Task: estimate the HISS result for interstitial C near the interface of nitrided SiO2 on the polar faces of 4H-SiC (0.4 Å into the 4H-SiC from interface 1, the Si face, (0001), of 4H-SiC against nitrided SiO2, bonded to 4 Si at charge +2, bonded to 4 Si at charge -2) (remark: one site in one model; shallow levels aren't counted; the defect moves or rebonds away from this site; a charge may be bound only by the small cell; its depth differs with its charge).
Answer: thermodynamically stable charge state with EF at the 4H-SiC valence band maximum 2 e and equilibrium defect charge with EF aligned to the bottom of the conduction band of 4H-SiC -2 e